In3Ag5Sb4 in Pmm2 by PBE → DOS within ~0.4 eV of EF 0.391 states/eV per atom
ordered TaS0.75Se1.25 in Pm, -0.5% isotropic strain within the (001) plane by PBE+D3(BJ) (remark: doubtful) → DOS within ~0.4 eV of EF 0.624 states/eV per atom